Os4CdB4Pb (Cmmm)
functional: PET-OMat-S (machine-learned potential)
formation energy: 0.29 eV per atom